## low quartz (SiO2), C_O–K_i complex, charge -1, C1 symmetry, local vibrational mode: the only one, in a phonon gap
DFT-r2SCAN results
share of the mode's kinetic energy (on the defect's C): 0.37
share of the mode's kinetic energy (on a nearby O, the higher in share of 2 such): 0.19
share of the mode's kinetic energy (on a Si 1.76 Å from the defect's C): 0.08
share of the mode's kinetic energy (on a nearby Si, the higher in share of 2 such): 0.06
share of the mode's kinetic energy (on a Si 1.75 Å from the defect's C): 0.03
share of the mode's kinetic energy (on a nearby Si, the lower in share of 2 such): 0.03

## 4H-SiC, H_i–N_i complex, 4H polytype, charge 0, Cs symmetry, local vibrational mode: the highest of 8, mainly a stretch of C-H
DFT-r2SCAN results
share of the mode's kinetic energy (on the defect's H): 0.93
share of the mode's kinetic energy (on a C 1.09 Å from the defect's H): 0.07
angle of the motion from the c axis (for the defect's H): 42 degrees